Simulation summary

Ga3AlO4F4 (space group #5) by optB86b-vdW => formation energy -2.6 eV/atom
Ta7BS2 (space group #139) by r2SCAN+rVV10 => formation energy -0.5 eV/atom
MoFeAs2 (space group P21/m), no spin by r²SCAN => formation energy -0.1 eV/atom
Y2Mg2Ru (space group #139) by r²SCAN => formation energy -0.2 eV/atom
AgSb4Te4F30 (space group #82) by r2SCAN+rVV10 => formation energy -2.2 eV/atom
Hf12Re5Os4Ag5 (space group #83) by r²SCAN => formation energy -0.4 eV/atom
NiAu2Tl3In3 (space group P-62m) by GGA-PBEsol => formation energy 0.0 eV/atom
Ba8As2S5 (space group #139) by r2SCAN+rVV10 => formation energy -2.0 eV/atom
Sc3NiZn2N (space group Fd-3m) by r²SCAN => formation energy -0.9 eV/atom
Zn8In3Ga5O20 (space group #160) by r²SCAN => formation energy -1.8 eV/atom
Co12Zn3InN3 (space group #166) by r²SCAN => formation energy 0.0 eV/atom
Ag2HfO3 (space group P63/mcm) by r²SCAN => formation energy -1.9 eV/atom
Y5Hf3N8 (space group #123) by r²SCAN => formation energy -1.9 eV/atom
rhombohedral LaGaO3 (space group R-3c) by r²SCAN => formation energy -3.0 eV/atom
Al7Cr3Te14 (space group P-3) by r2SCAN+U+rVV10 => formation energy -0.4 eV/atom
Cs2Ga2Te5 (space group C2/c) by GGA-PBEsol => formation energy -0.6 eV/atom
CsYAc2Sb2Te2 (space group R-3m) by r2SCAN+rVV10 => formation energy -1.6 eV/atom
YPt3Cu6Au3 (space group #44) by r²SCAN => formation energy -0.3 eV/atom
W2Os3Ir3 (space group #11) by GGA-PBEsol => formation energy -0.1 eV/atom
U2SbN2 (space group #139) by r²SCAN => formation energy -1.5 eV/atom
ZnS2O7 (space group #14) by r²SCAN => formation energy -1.4 eV/atom
ErP5O14 (space group #62) by r²SCAN => formation energy -2.5 eV/atom
La4Ir2Se (space group R-3m) by optB86b-vdW => formation energy -1.0 eV/atom
LiPt5Cu3 (space group #47) by r²SCAN => formation energy -0.2 eV/atom